DFT results

| compound | symmetry | case | theory | frequency of the lowest Γ-point optical mode (negative values denote imaginary frequencies) [cm-1] |
|---|---|---|---|---|
| Sn3O4 | P21/c | +1.2% biaxial strain in the (100) plane | r2SCAN+rVV10 | 76.98 |